DD-r²SCANH with spin-orbit coupling predicts that γ-Sr2GeSe4 has a DD-r²SCANH direct–fundamental gap difference Eg,dir − Eg of 0.06 eV.